| Crystal | System | Theory | Harmonic wavenumber ν̃ of the highest-frequency guest mode (rigid membrane) [cm^-1] | Harmonic frequency of the adsorbate's 2nd highest mode (frozen substrate) [cm^-1] | ω$_{harm}$ of the guest (3rd highest mode, frozen sheet) [cm^-1] | Adsorbate harmonic frequency with the sheet frozen (4th highest mode) [cm^-1] | Adsorbate harmonic frequency with the sheet frozen (5th highest mode) [cm^-1] | Adsorbate harmonic frequency with the sheet frozen (6th highest mode) [cm^-1] |
|---|---|---|---|---|---|---|---|---|
| single H$_2$O molecule on a suspended graphene membrane with a nanopore left by one missing six-membered ring and 6 nitrogen atoms replacing the rim carbons | at the transition state for permeation | r2SCAN+rVV10 | 3783 | 3694 | 1595 | 670 | 621 | 380 |
| one NH3 molecule on free-standing monolayer h-BN with a triangular nine-atom hole (six B and three N) whose 9 rim atoms each carry one H | at the transition state for permeation | r2SCAN+rVV10 | 3559 | 3549 | 3427 | 1657 | 1644 | 1098 |